Crystal; System; Method; Remark; Solute segregation energy to the lowest-energy site from a substitutional site in bulk Cu (negative if bound) [eV]
Zn at the fcc Cu Σ17(410)[001] symmetric tilt grain boundary; one solute atom per 0.79 nm²; RPBE; the same calculation in r2SCAN missed its lab check; -0.18